First-principles data

Compound & Space group & Case & Functional & Remark & Calculated band gap [eV] & expt. \\
\hline
MoN$_6$Nb$_2$Ti$_3$ & P4/mmm & - & TPSS & - & 0.00 & - \\
GeN$_8$Si$_5$ & Pm & under biaxial strain of +3% in the (001) plane & HSE06@PBE & - & 5.04 & - \\
Cs2NaLuCl6 & Fm-3m & on the lattice of Cs2NaLaCl6 & PBE0@PBE & - & 7.06 & - \\
IrNi$_7$Si$_4$ & P$\bar{3}$m1 & - & revPBE & - & 0.00 & - \\
CoGe$_2$Ni$_3$Si$_2$ & Pm & - & revPBE & - & 0.00 & - \\
Pt3Zn3AlSi & Amm2 & - & PW91 & - & 0.00 & - \\
AlGa$_5$N$_6$ & Cm & under biaxial strain of +1.5% in the (100) plane & HSE06@PBE & - & 3.02 & - \\
CCr$_4$Mo$_4$N$_7$ & P3m1 & under biaxial strain of -1% in the (0001) plane & r2SCAN & doubtful & 0.00 & - \\
V2CSi & R-3m & - & PBEsol & - & 0.00 & - \\
SnHfSSe3 & - & sheet & revPBE & - & 0.00 & - \\
Ti2MoCN2 & P-3m1 & +1.6% uniaxial deformation along [1-100] & PBEsol & - & 0.00 & - \\
B$_2$In$_2$N$_3$P & P3m1 & - & PBE & - & 0.00 & - \\
Ge$_2$O$_6$Zr & Immm & - & HSE06 & - & 2.23 & - \\
Ag$_3$Sn & P$\bar{6}$m2 & pressure: 5 GPa & r2SCAN & - & 0.00 & Ag3Sn (Pmmn) at ambient pressure: band gap 0 eV (a metal, no gap) \\
Ba$_3$Hf$_2$O$_{12}$SrZr$_2$ & I4mm & - & PBEsol & - & 3.33 & - \\
Cs$_4$Se$_4$Ti & P$\bar{4}$3m & - & LDA & - & 2.09 & - \\